First-principles data

Calculations on F$_{6}$GaNaSr in P312, trigonal with optB88-vdW yield a calculated direct band gap of 5.926 eV.

Calculations on AsGaInSb in P4/nmm, tetragonal with r2SCAN (remark: without LO-TO splitting) yield a top zone-centre optical mode of 172 cm⁻¹.

Calculations on NiSiY$_{2}$ in Amm2, orthorhombic with r2SCAN yield a formation energy from the elements of -0.67 eV/atom.

With r2SCAN, we obtain for Al$_{2}$HfV in I4/mmm, tetragonal a calculated band gap E$_{g}$ of 0.00 eV.

With r2SCANh, we obtain for Ag2TaNb5O16 in P1 a calculated band gap E$_{g}$ of 2.75 eV.

Calculations on Ba4SbTe2Cl in I4/mmm with HSE06 yield an atomic volume of 42.4 Å³ per atom.

With HSE06, we obtain for Ir$_{2}$Mg$_{2}$P in P4/mbm, tetragonal a calculated band gap E$_{g}$ of 0.00 eV.

With TPSS, we obtain for beta-tin in I4$_{1}$/amd, tetragonal (-3.6% uniaxial deformation along [100], cell otherwise fixed) a calculated band gap E$_{g}$ of 0.00 eV. In the lab, unstrained Sn (I41/amd) shows a band gap of 0 eV (a metal, no gap).